Computed values

1. HfSiO4 (I41/amd), La on Hf's site next to interstitial H, charge +1, spin 1/2, about C1 symmetry: DD-PBE0 on HSE06 geometries (remark: the defect's images may have set the spin's place) total spin population on the H atoms 0.00 electrons, total spin population on the Hf atoms -0.02 electrons, total spin population on the La atoms 0.00 electrons, total spin population on the O atoms 1.03 electrons, total spin population on the Si atoms -0.01 electrons
2. ordered Hf$_{0.5}$Zr$_{0.5}$O$_{2}$ (#7), (H$_{\mathrm{i}}$ + Sr$_{\mathrm{Hf}}$) complex, ferroelectric orthorhombic phase with alternating (001) planes of Hf and Zr, q = 0, S = 1/2, near-C1 symmetry: r²SCAN on HSE06 geometries (remark: this charge is never the stable one) total spin population on the H atoms 0.00 electrons, total spin population on the Hf atoms -0.02 electrons, total spin population on the O atoms 1.00 electrons, total spin population on the Sr atoms 0.02 electrons, total spin population on the Zr atoms -0.01 electrons
3. MgO (Fm-3m), N on O's site next to interstitial H, charge -1, spin 1/2, about Cs symmetry: DD-PBE0 on HSE06 geometries (remark: this charge is never the stable one) total spin population on the H atoms 0.52 electrons, total spin population on the Mg atoms 0.02 electrons, total spin population on the N atoms 0.00 electrons, total spin population on the O atoms 0.46 electrons